First-principles data

| compound | symmetry | system | theory | remark | valence band maximum below the vacuum level [eV] |
|---|---|---|---|---|---|
| orthorhombic SrMgGe | No. 62 | (100)-oriented surface, 7.8 Å thick layer | HISS | - | 3.57 |
| monoclinic silver tellurite | No. 14 | (001)-oriented surface, 7.2 Å thick layer | DFT (PBEsol) | - | 4.76 |
| MgPb4S4Se | C2/m | (110) surface, 11.6 Å film | hybrid DFT (HSE06) | - | 5.06 |
| LiCrBr4 | P2/m | sheet, 3 layers | TASK | - | 6.82 |
| rhombohedral Ga3AlN2P2 | No. 160 | (11-20)-oriented surface, 8.8 Å thick layer | r2SCAN+SOC | - | 5.26 |
| RbHS | Cmcm | (100) surface, 4.9 Å film | BLYP | - | 4.37 |
| orthorhombic SnSi3C2Ge2 | No. 42 | (110)-oriented surface, 9.8 Å thick layer | DFT (PBEsol) | - | 4.58 |
| tetragonal TlHBr2 | No. 140 | (100)-oriented surface, 3.7 Å thick layer | DFT (r2SCAN) | - | 6.67 |
| Sc3BiS6 | P21/m | (010) surface, 3.8 Å film | DFT (r2SCAN) | - | 6.53 |
| orthorhombic Ba2PbF6 | No. 71 | (001)-oriented surface, 6.4 Å thick layer | HISS | - | 6.66 |
| orthorhombic AlSiP3 | No. 62 | (100)-oriented surface, 11.7 Å thick layer | PBEsol+D3(BJ) | doubtful: the cells may differ in a second way, such as a distortion that only some of them made, so their differences needn't come from the stated change | 5.13 |
| monoclinic Mg2Cd2S3Se | No. 8 | (010)-oriented surface, 6.2 Å thick layer | r2SCAN+D3(BJ)-ATM | - | 6.23 |
| Tl4InI5 | Immm | (010) surface, 3.4 Å film | DFT (r2SCAN) | - | 5.30 |
| In2SnTeO8 | Cmmm | (010) surface, 10.5 Å film | HISS+SOC | - | 9.24 |
| orthorhombic CdGaNO | No. 29 | (010)-oriented surface, 13.8 Å thick layer | DFT (PBEsol) | - | 5.14 |
| monoclinic YIrO4 | No. 14 | (001)-oriented surface, 7.2 Å thick layer | SCAN+rVV10 | - | 5.09 |
| RbBS3 | P21/c | (001) surface, 11.2 Å film | DFT (PBEsol) | - | 4.87 |
| monoclinic strontium pyrovanadate | No. 12 | (110)-oriented surface, 5.9 Å thick layer | DFT (PBEsol) | - | 6.21 |
| rhombohedral ZnAl4As4Se | No. 160 | (11-20)-oriented surface, 8.0 Å thick layer | vdW-DF3-opt2 | - | 5.57 |
| K2CaSn2S4 | C2/m | (010) surface, 4.0 Å film | DFT (PBEsol) | - | 4.65 |
| cubic Cs2CrF6 | No. 225 | (110)-oriented surface, 6.3 Å thick layer | DFT (r2SCAN) | - | 6.44 |
| 12H polytype of cadmium iodide | No. 164 | two-dimensional structure, thickness of 2 layers | vdW-DF-cx | - | 6.41 |
| ZnIn2S4 | R3m | sheet, 1 layer | HSE06+D3(BJ) | doubtful | 4.07 |
| tetragonal LaTeSe2O | No. 129 | (101)-oriented surface, 7.9 Å thick layer | DFT (r2SCAN) | - | 4.31 |